DFT results

| crystal | case | functional | remark | result |
|---|---|---|---|---|
| bare Ru(0001) | band of the C-H stretch of CH bonded to two C and N (2 modes per cell) at the reacting site after the step SiH3(NiPr2) → SiH3* + NiPr2*, 1.0 nm² cell | r2SCAN+rVV10 | such values missed their lab check in r2SCAN+rVV10; the product may have lower forms | ω_harm (intensity-weighted mean) 2691 1/cm; 0→1 transition wavenumber (Morse oscillator estimate) 2511 1/cm; ν̃_harm with H replaced by ²H 1977 1/cm |
| reaction Rh(C2H4)2(acac)* → Rh(C2H4)2* + acac* on Rh(111) precovered with 5.7 NH per nm² | 1.57 nm² cell, acac: acetylacetonate | optB88-vdW//rev-vdW-DF2 | the same calculation in rev-vdW-DF2 missed its lab check on clean surfaces' barriers; the barrier may be far too high, as the path may not begin at the reactant's lowest pose; it binds differently on the clean surface | transition-state energy relative to that on the clean surface, both referenced to the gas phase 1.78 eV |
| OH-terminated α-cristobalite SiO2(101) with 4.9 single Si-OH groups per nm² | band of the torsion of OH bonded to Si (one mode per cell) at the reacting site after the step O-SiMe3* + SiH(NMe2)3 → O-SiH(NMe2)2* + SiMe3(NMe2) (earlier: SiMe3(NMe2) binds at O-H and loses NMe2 as HNMe2), A_cell = 1.6 nm² | rev-vdW-DF2 | not checked against measurements; the product may have lower forms | IR intensity per cell with the field normal to the surface 20 km/mol |
| gaseous SeMe(OSiMe3) | name: methyl(trimethylsiloxo)selenium | ωB97M-V//ωB97X-D3(BJ) | - | ΔE for cation relaxation from the neutral equilibrium structure -0.52 eV |
| the first transition state in the aqueous cleavage of the Si-Si bond of SiF-Si across the dimer of a nine-atom cage cut from Si(100) and capped with H (a cluster model of silicon) by water | 3 further explicit waters, in pure water, associative path; at this point: Si-O forms and H transfer | B3LYP-D4/C-PCM | - | distance between the central Si and the leaving Si 2.507 Å; abs(ν_imag) 47 1/cm; Si···O distance for the bond being formed 1.828 Å; entering group–reaction centre–leaving group angle 161 degrees |
| gas-phase protolysis Nb(N(CH3)2)5 + CH3CH(CH3)OH → Nb(CH3CH(CH3)O)(N(CH3)2)4 + HN(CH3)2 | - | transition-state theory with Eckart tunneling on ωB97M-V//ωB97X-D3(BJ) | this method missed its lab check on rates; overstated, as the saddle lies below the reactants | log10 of the per-collision reaction probability at 100 °C in the high-pressure limit -5.2; log10 of the per-collision reaction probability at 200 °C in the high-pressure limit -5.7; log10 of the per-collision reaction probability at 300 °C in the high-pressure limit -6.0; log10 of the per-collision reaction probability at 400 °C in the high-pressure limit -6.2 |
| hydroxylated (-111) face of monoclinic-phase ZrO2 bearing 4.5 bridging OH groups per square nanometer | Cl atom (bonded to Ta; accepting 2 H bonds from O; one of 3 alike) of intact adsorbed TaCl5, θ = 0.75 nm⁻² | PBEsol ΔSCF on r2SCAN+rVV10 geometries | its lab check passed, but had no case like this; a bond of the surface opens | Cl 2p3/2 core ionization energy (relative to the vacuum level of the surface with no adsorbate, calibrated using one experimental peak) 203.70 eV |
| hydroxylated monoclinic HfO2(-111) surface (2.3 terminal OH/nm², 2.3 bridging OH/nm²) | N atom (in C6H17HfN3; bonded to 2 C and Hf, and to Hf of the surface; N-C 1.38 to 1.47 Å, N-Hf 2.25 Å, N-surface Hf 2.39 Å) of the adsorbed product of the step O-Hf(NMe2)3* + O → O-Hf(NMe2)2(NMeCH2)* + OH (earlier: Hf(NMe2)4 binds at O-H and loses NMe2 as HNMe2), θ = 0.76 nm⁻² | HSE06 ΔSCF on r2SCAN+rVV10 geometries | its lab check passed, but had no case like this; the product may have lower forms | N 1s core ionization energy (relative to the vacuum level of the surface with no adsorbate, calibrated using one experimental peak) 403.72 eV |
| interstitially incorporated C close to where the SiO2 film meets the 4H-SiC(11-20) substrate | in a-SiO2, 2.5 Å from interface 2, bonded to 2 O + 1 Si for q = +2 and 2 O + 1 Si for q = -2 | HSE06 hybrid DFT | one site in one model; includes a wider rearrangement of the stack; its rebonding leaves an atom further out short of a bond; this method missed its lab check | effective correlation energy U_eff at charge state -1 0.31 eV |
| solid Li2(diglyme)(hfac)2(H2O) | molecular crystal, sp. gr. P-1, Z_prim = 2, one ordered configuration of the disordered crystal | r2SCAN+rVV10//rev-vdW-DF2 | the same calculation in rev-vdW-DF2 missed its lab check on differences between like compounds; melting and decomposition are ignored; a very soft mode may overstate the entropy and pressure | log10 of the 25 °C saturation vapor pressure in Pa -12.6; log10 of the 150 °C saturation vapor pressure in Pa -2.7; log10 of the 200 °C saturation vapor pressure in Pa -0.2; log10 of the 250 °C saturation vapor pressure in Pa 1.8; T_sub(P_vap = 1 Torr) 534 K |
| a-InGaZnO (In:Ga:Zn = 2:1:2) | In atom (neighbours O at 2.06, 2.08, 2.10, 2.15 and 2.26 Å; nearest metal Zn at 3.05 Å; 2.67 Å from the defect) at interstitial H (charge +1; as a hydroxyl; nearest metals Zn at 2.5 Å, In at 2.6 Å, In at 2.7 Å, Zn at 2.9 Å and In at 3.1 Å) | HSE06 on r2SCAN geometries | such values missed their lab check, which had only other elements; a learned potential made the glass | quadrupole coupling constant C_Q of ¹¹⁵In 198 MHz; quadrupolar asymmetry 0.75 |
| (010) 180° domain wall in orthorhombic Pca21 Hf0.375Zr0.625O2 | phase flip of the tetragonal pattern, polar layers coincident across the wall, Pbca-like local stacking, a single random decoration of 168 lattice sites | HSE06 on r2SCAN+rVV10 geometries | not checked against measurements | σDW -9 mJ/m² |